DFT results

Q: What does r²SCAN give for Sr2ScO4 (I4/mmm)?
A: The volume is 15 A^3/atom.

Task: estimate the r²SCAN result for Na3MnSc2S6 (C2/m).
Answer: volume 20 A^3/atom